First-principles data

Compound & Space group & Case & Theory & Remark & Smallest-magnitude principal value of the ²⁵Mg hyperfine tensor [MHz] & ²⁵Mg HFC principal component A$_{ii}$ (middle in magnitude) [MHz] & ²⁵Mg HFC principal component A$_{ii}$ (largest in magnitude) [MHz] \\
\hline
MgO & Fm$\bar{3}$m & C$_{\mathrm{O}}$, charge -1, spin 1/2, about D3d symmetry, nucleus: Mg with 5 O at 2.10 to 2.17 Å and 1 C at 2.11 Å, 2.11 Å from the atom with the most spin, mean of 6 alike & HSE06 & the isotropic part lacks core polarization & -6.35 & -6.43 & -10.5 \\